First-principles data

2×1 reconstruction of the clean Si(001) surface, reaction SiH3CH3(g) → SiH2CH3* + H* (dissociative adsorption) at neighbouring atoms of two dimers in one row (bare Ge and bare Ge), surface cell area 2.36 nm² by r2SCAN+rVV10 => d(Si–Ge) at the TS (bond formed) 2.80 Å, d(H–Ge) at the TS (bond formed) 1.77 Å, R(Si-H) in the transition-state geometry, bond broken 1.76 Å, lower bound on ν‡ (imaginary mode, absolute value) 292 1/cm